Calculated properties

Task: estimate the r2SCAN+rVV10 result for a Si atom (in C3H9Si; bonded to 3 C, and to 3 Cu of the surface) of the adsorbed product of the step SiHMe3 → SiMe3* + H* on adsorbate-free Cu(111) (coverage 1.14 per nm²) (remark: the product may have lower forms).
Answer: silicon–carbon bond length 1.90 Å, shortest Si–Cu bond length to the surface 2.57 Å, d_max(Si–Cu_surf) 2.64 Å and height relative to the topmost heavy atom of the surface before adsorption 2.2 Å